At the r²SCAN+SOC level, orthorhombic RuWN in No. 74 shows an average volume per atom of 11.7 Å3/atom.
According to AM05, orthorhombic OsPt5 in No. 65 has an average volume per atom of 14.7 Å3/atom.
According to DFT (r2SCAN), rhombohedral Rb3LuCl6 in No. 148 (remark: doubtful: two programs disagree under PBEsol) has a hole eff. mass (directional harmonic avg.) of 5.254 m_e.
At the hybrid DFT (HSE06) level, monoclinic Pd5Sn in No. 12 (+3% biaxial (010) strain at constant perpendicular cell length) shows a computed energy gap of 0.00 eV.
At the DFT-LDA level, orthorhombic HgBe3S2Se2 in No. 25 (under biaxial strain of +1.6% in the (001) plane) shows an E_strained − E_unstrained of 3.063 meV atom⁻¹ and an average in-plane stress (σxx + σyy)/2 (tensile > 0) of 1.765 GPa.
According to DFT (r2SCAN), HfTi5Mo2Ga4 in C2/m (+1.6% biaxial strain in the (001) plane) has an average volume per atom of 16.4 Å3/atom.
According to r²SCAN+SOC, orthorhombic Tl4Au4Se2TeS in No. 44 has an electron effective mass of 0.37 m_e.
According to DFT (PBEsol), MgTiPt6 in P4/mmm has a ρ(300 K) of 17.4 micro-ohm cm.